Simulation summary

With PBEsol+SOC, we obtain for FeAuBi3 [P21/m] (remark: doubtful) an electronic DOS in a window of about ±0.2 eV centered on the Fermi energy of 0.583 states/eV per atom.

With r²SCAN, we obtain for rhombohedral ditungsten carbide [R-3m] an electronic DOS in a window of about ±0.2 eV centered on the Fermi energy of 0.424 states/eV per atom, a mean Fermi speed of 6.378 10⁵ m/s, a Drude plasma energy ħω_p averaged over directions of 6.420 eV, an intraband plasma energy for polarisation parallel to the basal plane of 6.785 eV, an intraband plasma frequency ω_p (E ∥ c) of 5.619 eV and a direction-averaged ρλ of 8.531 10⁻¹⁶ Ω m².

Calculations on PtZn2Al [P63/mmc] with r²SCAN yield an electronic DOS in a window of about ±0.2 eV centered on the Fermi energy of 0.211 states/eV per atom.

Calculations on β-ZrSi [Cmcm] with LDA yield an electronic DOS in a window of about ±0.2 eV centered on the Fermi energy of 0.290 states/eV per atom.

Calculations on Ca2Ag2Al [Immm] with r²SCAN yield an electronic DOS in a window of about ±0.2 eV centered on the Fermi energy of 0.414 states/eV per atom.

Calculations on tetragonal SrMg2SnSi (strontium magnesium tin silicide) [I4mm] with LDA (remark: doubtful) yield an electronic DOS in a window of about ±0.2 eV centered on the Fermi energy of 0.370 states/eV per atom.

With GGA-PBEsol, we obtain for tetragonal Zr-Pd-Au compound Zr4PdAu [P4/mmm] an electronic DOS in a window of about ±0.2 eV centered on the Fermi energy of 0.535 states/eV per atom, a Hill shear modulus of 49.19 GPa, a Young's modulus (Voigt–Reuss–Hill average) of 131.4 GPa, a C11 of 205.1 GPa, a C12 of 85.77 GPa and a C13 of 117.7 GPa.

With HSE, we obtain for monoclinic BaAu2As2 (barium gold arsenide) [P21/m] an electronic DOS in a window of about ±0.2 eV centered on the Fermi energy of 0.345 states/eV per atom.

Calculations on orthorhombic TaMoCN [Imm2] with r2SCAN+rVV10 yield an electronic DOS in a window of about ±0.2 eV centered on the Fermi energy of 0.046 states/eV per atom.

With r2SCAN+SOC, we obtain for cubic Mg-Sc-Ir-Cu compound MgScIrCu [F-43m] an electronic DOS in a window of about ±0.2 eV centered on the Fermi energy of 0.470 states/eV per atom.

With HSE, we obtain for CaRhCu4 [F-43m] (on the lattice of CaAgCu4) an electronic DOS in a window of about ±0.2 eV centered on the Fermi energy of 0.299 states/eV per atom.

Calculations on tetragonal Zr-Ir-Zn compound ZrIr2Zn [P4/mmm] (+1.5% biaxial strain in the (110) plane) with HSE yield an electronic DOS in a window of about ±0.2 eV centered on the Fermi energy of 0.175 states/eV per atom, a mean Fermi speed of 5.552 10⁵ m/s, a ΔE vs. the undeformed cell of 8.898 meV per atom and a mean in-plane normal stress in the tension-positive convention of 5.919 GPa.